First-principles data

| compound | experimental value | theory | result |
|---|---|---|---|
| L12 ScRh3 | a = 3.9 Å (Cu3Au type) | BLYP | lattice parameter a 3.989 Å |
| L12 NbRh3 | - | vdW-DF3-opt2 | C33 424 GPa; C44 191 GPa; C66 191 GPa |